* RuAl in Pm-3m, Ti-N pair (Ti on Al's site and interstitial N), CsCl type structure, 108-site supercell, 4.51 Å apart, sharing 1 host neighbour, N beside 2 Al and 4 Ru: r2SCAN closest N-Al contact 1.82 Å
* cubic Y2O3, complex formed by Si substituting for Y and Al substituting for Y, charge +1, C1 symmetry, local vibrational mode: the 2nd highest of 5, mainly a stretch of O-Si: HSE06 at r²SCAN's lattice (remark: its lab check passed, but had no case like this) harmonic wavenumber 789 1/cm
* the reaction Ni(dmap)* → Ni* + dmap* on Ni(111), dmap: 1-dimethylamino-2-propoxide: harmonic transition-state theory on r²SCAN+rVV10//rev-vdW-DF2 (remark: the same calculation in rev-vdW-DF2 missed its lab check on barriers; no saddle, as the path falls straight to the products) log10 k_fwd (s⁻¹) at 200 °C 8.0, log10 k_fwd (s⁻¹) at 300 °C 8.6, log10 k_fwd (s⁻¹) at 400 °C 9.0, log10 of the backward rate constant in site⁻¹ s⁻¹ at 300 °C and unit coverages 11.0
* gas-phase formation of IrH4F2 and SiH3F from IrH3F3 and SiH4 via ligand exchange: PW6B95-D3(BJ)//ωB97X-D3(BJ) (remark: not checked against measurements; DFT didn't confirm the whole path; a species has a lower, rearranged form; strong spin-orbit coupling is left out; a species is a high-lying quartet, not what would really form) enthalpy of TS 1 of 2 at 298 K relative to the separated reactants, quartet surface -47.4 kJ mol⁻¹
* Mo3Si in Pm-3n, Cr3Si-type structure, in shear on (011) along [100], other stresses relaxed: r2SCAN (remark: past the first instability in r2SCAN) d_min(Mo–Si) at peak stress (neighbor pairs of the unstrained lattice) 2.52 Å, largest separation of initially neighbouring molybdenum and silicon atoms at the highest stress reached 3.04 Å, shortest Mo–Mo bond length at peak stress among bonds present in the unstrained crystal 2.48 Å, longest Mo–Mo bond length at peak stress (bonds as defined in the unstrained crystal) 2.52 Å
* Ge(111) with a monolayer of H (one on each outermost Ge atom), etch step (*Ge)SiF3 + HCl(g) → *GeH + SiClF3(g) (HCl breaking the last Si-Ge back bond), cell area 1.25 nm²: r²SCAN+rVV10 (remark: this method missed its lab check on barriers) barrier height ΔE‡ above the adsorbed pre-reaction complex 1.44 eV, ΔETS vs. isolated reactants 1.25 eV, reverse barrier from the adsorbed products 2.01 eV, largest forward energy span between any two states of the reaction profile, including desorption 1.44 eV
* tetragonal TiSrO3, Ru substituting for Ti, charge +2, spin 1, about C1 symmetry, nucleus: Ru with 6 O at 1.86 to 1.97 Å, part of the defect and with the most spin: HSE06 (remark: some of the distortion may be the host's own) local spin population from Voronoi analysis 1.301 electrons, s-orbital spin population in the atom's PAW sphere 0.005 electrons, local p-channel spin population (PAW-sphere projection) 0.003 electrons, d-projected spin magnetization within the atom's PAW sphere 1.299 electrons
* adsorbed gold cluster of 5 atoms on clean InP(110), adsorption only, no surface reaction: rev-vdW-DF2 (remark: the same calculation in r2SCAN+rVV10 missed its lab check; may include a change of the surface itself; rests on an intact structure that is metastable against reacting with the surface; the flat form isn't level) total energy difference, heaped or upright configuration minus flat-lying configuration 0.61 eV
* Si2Cl6(ads) → 2 SiCl3(ads) on TaSi2(10-12) (Si-terminated) with a preadsorbed Br coverage of 6.5 nm⁻², supercell area of 1.53 nm²: optB88-vdW//rev-vdW-DF2 (remark: the same calculation in rev-vdW-DF2 missed its lab check on clean surfaces' barriers; the surface itself rearranges; the layer rearranges into a higher form than its reference, and a lower one may exist; further bonds break past the saddle) reaction barrier measured from the adsorbed reactant 3.19 eV, Ea,app (from the gas-phase reactant) 2.55 eV, ΔETS relative to the clean surface (gas-phase reference for both) 2.55 eV
* P42/nmc tetragonal Hf0.75Zr0.25O2 containing 3.12% germanium on the metal sites, cell and ions relaxed to zero stress, single Hf23Zr8GeO64 SQS cell: r2SCAN (remark: not checked against measurements) ε∞ (mean) 4.80
* intermediate in the aqueous cleavage of the Si-C bond of SiF3-CH3 (a cluster model of a low-k organosilicate) by H3PO4, 3 further explicit waters, etchant at 1 mol/L, associative path; at this point: adduct: ωB97M-V/SMD//B3LYP-D4 Si–O Wiberg index for the newly created bond 0.42
* aqueous cleavage of the Sn-O bond of Sn(CH3)(OH)2-OSn(OH)2CH3 (a cluster model of a tin-oxo resist) by H2PO4⁻, 3 extra explicit H2O, [etchant] = 1 M, incoming ligand coordinates to the metal first: ωB97M-V/SMD//B3LYP-D4 (remark: this method missed its lab check; the change with temperature is unreliable; rough, as its top isn't a saddle; the metal has fewer neighbors than in many solids, so may react far more easily than its film; the metal may hold too few waters; ωB97M-V's barriers on metals are below measured ones; forms with a further bridge, which can be much lower, were left out) Gibbs free energy of activation ΔG‡ at 80 °C for the greatest climb from the reactants or any previously reached minimum 22.7 kJ mol⁻¹, log10 of the Eyring rate constant per bond (s⁻¹) at 80 °C and 1 M etchant 9.5, Gibbs free energy of activation ΔG‡ at 160 °C for the greatest climb from the reactants or any previously reached minimum 22.8 kJ mol⁻¹, log10 of the Eyring rate constant per bond (s⁻¹) at 160 °C and 1 M etchant 10.2
* wurtzite AlN in P63mc, Ga on Al's site next to Zr on Al's site, charge +1, atom: N with 2 Al at 1.90 Å, 1 Ga at 1.97 Å and 1 Zr at 2.06 Å, 2.0 Å from the defect: HSE06 ΔSCF on r²SCAN geometries (remark: such values missed their lab check) ΔEB(N 1s) relative to the perfect crystal 0.70 eV
* TiCpCl3 adsorbed on Si-terminated C54-TiSi2(111) precovered with 17.6 Ti per nm², supercell area of 1.36 nm²: RPBE//rev-vdW-DF2 (remark: the same calculation in rev-vdW-DF2 missed its lab check on clean surfaces; the program warned about an electronic state; an adsorbed state may be short-lived; it may split as it lands) chemisorption or physisorption energy (negative if bound) -2.64 eV
* monoclinic HfO2 in P2_1/c, monoclinic, complex formed by H in an interstitial position and Ta substituting for Hf, μ_tot(q = -1) = 1 μB, μ_tot(q = -2) = 2 μB, q = -1 in a metastable atomic configuration: r2SCAN (remark: the pair isn't bound at some charges; the host also self-traps holes; such energies were too low in their lab check) vertical optical emission energy, defect to valence band, charge -2 before capture 3.69 eV
* Zn and Sn co-doped wurtzite GaN (25% and 25% of cation sites, respectively), stress-free, single Ga24Zn12Sn12N48 special quasirandom structure, collective polarization reversal through the hexagonal-BN-like intermediate: r²SCAN+rVV10 (remark: not checked against measurements) switching barrier Eb 348.5 meV per formula unit, energy offset of the reversed-polarization state from the starting state, without dopant migration 0.8 meV per formula unit, ferroelectric polarization Ps along c, half of the total reversal 2P_s 125.8 μC/cm2
* hexagonal MoP in P-6m2, hexagonal, bound Cl–vacancy pair, with the vacancy on the P site,: r²SCAN+rVV10 on rescaled r²SCAN geometries (remark: not checked against measurements) common logarithm of the vacancy content per matrix atom that puts half of the Cl in Cl–vacancy complexes at 100 °C -91.3, common logarithm of the vacancy content per matrix atom that puts half of the Cl in Cl–vacancy complexes at 400 °C -50.9, common logarithm of the vacancy content per matrix atom that puts half of the Cl in Cl–vacancy complexes at 800 °C -32.2
* amorphous In2O3, In atom (bonded to 5 O; 2.94 Å from the defect) at an O vacancy (charge 0; the missing O was bonded to 4 In; nearest metals In at 1.8 Å, In at 1.9 Å, In at 2.2 Å, In at 2.9 Å and In at 3.5 Å): LAK on r²SCAN geometries (remark: such values missed their lab check, which had only other elements; a learned potential made the glass; it may ionize in a larger cell) ¹¹⁵In C_Q -389 MHz
* In-Ga-O in the amorphous phase (In:Ga at. ratio 3:1), In atom (neighbours O at 2.09, 2.09, 2.16, 2.20, 2.33 and 2.43 Å; nearest metal Ga at 3.33 Å), pristine, quenched model 7: LAK ΔSCF on r²SCAN geometries (remark: not checked against measurements; a learned potential made the glass) ΔEB(In 3d) with respect to the pristine-film In average -0.10 eV
* hydrolysis of B-N in B(NH2)(OH)-NHB(NH2)2 (boron nitride cluster model) by H2O, H3PO4-assisted, in aqueous solution, 3 additional explicit water molecules, 1 M etchant, associative mechanism: r²SCAN-D4/SMD//B3LYP-D4 (remark: this method missed its lab check; no saddle was found, so a constrained structure stands in for it) ΔG_TS1 relative to the sum of the isolated reactants (B–O bond making, T = 25 °C) 20.2 kJ mol⁻¹
* (EtCp)Rh(CO)2 + CH3OH gas-phase protolysis to Rh(CH3O)(CO)2 + EtCpH, EtCpH: 1-ethylcyclopentadiene: ωB97X-D3(BJ) first reactant's reacting Rh–C bond length 2.22 Å, Mayer bond order (MBO) of the reactive Rh–C bond in the first reactant 1.67, atomic charge of Rh in the first reactant from Hirshfeld population analysis 0.21 e, second reactant's reacting H–O bond length 0.96 Å, BO_Mayer(H–O) of the reacting bond in reactant 2 0.98
* the gas-phase dissociative electron attachment e⁻ + BMe2(StBu) → BMe(StBu) + CH3⁻: CCSD(T)//ωB97X-D3(BJ) (remark: not checked against measurements) thermodynamic threshold (T = 0 K) 4.11 eV
* reaction Pt(CH2)(CH3)(cod)* → Pt(CH3)(cod)* + CH2* on Pt(111), cod: 1,5-cyclooctadiene: harmonic transition-state theory on rev-vdW-DF2 (remark: this method missed its lab check on barriers; an adsorbate's ring lies on the surface, and has nearly left its metal) log10 k_fwd (s⁻¹) at 200 °C 9.4, log10 k_fwd (s⁻¹) at 300 °C 10.2, log10 k_fwd (s⁻¹) at 400 °C 10.7
* the aqueous reaction Si(NH2)3(NHSi(OH)3) + H3PO4 → Si(NH2)4 + Si(OH)3(OP(O)(OH)2), undissociated molecules at 1 mol/L in pure water, no explicit solvent: r²SCAN-D4/SMD//B3LYP-D4 (remark: checked against only a few measurements) ΔG at 25 °C -23.3 kJ mol⁻¹